First-principles data

substrate-free Hf₀.₅Zr₀.₅O₂ film 7 cation layers thick, cut parallel to the (010) plane of the monoclinic P21/c crystal, Hf and Zr ordered on alternating planes, unpassivated by r²SCAN+rVV10 (remark: not checked against measurements) => surface stress fxx (x along the 5.11 Å cell edge, tensile > 0) 1.01 N/m, surface stress ⊥ 5.11 Å cell edge (+ tensile, − compressive) 4.79 N/m, absolute off-diagonal component of the surface stress tensor, with one axis along the 5.11 Å cell edge 0.40 N/m